Calculated properties

a mean-field microkinetic model on RPBE//rev-vdW-DF2 (worse than guessing on published processes) predicts that thermal ALD of TiSi2 on Si/Ti-terminated C54-TiSi2(131) (axes a < b < c) from Ti(N(CH3)2)4, then SiHCl3, then H2 (doses: 10 Pa for 2 s then 100 Pa for 10 s then 100 Pa for 10 s, with 5 s purges) (remark: this model missed its lab check; the model has no sink for the precursor's carbon, so any that stays limits growth; some by-products' volatility is assumed; saturation is unsure, as dense layers rebuild the surface; no growth of TiSi2; that may be false, as this functional puts deposition too far uphill) has a net growth per cycle (GPC) of Si at 100 °C of 0.010 atoms/nm², a net growth per cycle (GPC) of Ti at 100 °C of 0.00 atoms/nm², a net growth per cycle (GPC) of Si at 200 °C of 0.00 atoms/nm², a net growth per cycle (GPC) of Ti at 200 °C of 0.00 atoms/nm², a net growth per cycle (GPC) of Si at 300 °C of 0.00 atoms/nm² and a net growth per cycle (GPC) of Ti at 300 °C of 0.00 atoms/nm². a mean-field microkinetic model on RPBE//rev-vdW-DF2 (worse than guessing on published processes) predicts that thermal ALD of ZrSi2 on ZrSi2(021) with Si termination (lattice axes c < a < b), ZrCl4 then SiH3CH3 (doses: 10 Pa for 2 s then 100 Pa for 10 s, with 5 s purges) (remark: this model missed its lab check; saturation is unsure, as dense layers rebuild the surface; no growth of ZrSi2, with solid SiC favoured; that may be false, as this functional puts deposition too far uphill) has a net growth per cycle (GPC) of Si at 300 °C of 0.018 atoms/nm² and a net growth per cycle (GPC) of Zr at 300 °C of 0.00 atoms/nm². a mean-field microkinetic model on optB88-vdW//rev-vdW-DF2 (worse than guessing on published processes) predicts that thermal ALD of TiSi on Si-terminated TiSi(210) (axes b < c < a) from TiCpCl3, then SiH4, then H2 (doses: 10 Pa for 2 s then 100 Pa for 10 s then 100 Pa for 10 s, with 5 s purges) (remark: this model missed its lab check; the model has no sink for the precursor's carbon, so any that stays limits growth; some by-products' volatility is assumed; no growth of TiSi, with solid SiC favoured; that may be false, as this functional puts deposition too far uphill; the cycles swing, perhaps falsely, and their mean is taken) has a net growth per cycle (GPC) of Si at 400 °C of 0.19 atoms/nm² and a net growth per cycle (GPC) of Ti at 400 °C of 0.093 atoms/nm².